Computed values

crystal	space group	case	functional	remark	IP [eV]
ScNbO<sub>4</sub> (scandium orthoniobate)	C2/m	(110) surface, film thickness 3.7 Å	HISS+SOC	-	8.7
HfSn4SSe9	Cm	sheet, 2 layers	rev-vdW-DF2	doubtful	5.9